Calculated properties

Q: What does DD-r2SCAN + one-dimensional multiphonon theory with HSE06 coupling give for the F_O-V_O associate in monoclinic hafnium oxide (P2_1/c) (on O bonded to 4 Hf at 2.20 Å on average and O bonded to 3 Hf at 2.08 Å on average, magnetization 1 μB per cell at charge 0 and 0 μB per cell at charge -1) (remark: near or past the s-wave limit, so it only shows fast capture; such values missed their lab check badly, and real capture can be far faster)?
A: The direct multiphonon capture cross-section at 300 K (electron capture at charge 0) is 3.3e-14 cm².